Simulation summary

Y(CN2)F [P21/m], N vacancy, site 2e at 0.56 0.25 0.78, in equilibrium with the phases into which the crystal would decompose / r²SCAN with HSE06 band edges (remark: further charges may be stable) / formation energy with Fermi level in mid gap 1.60 eV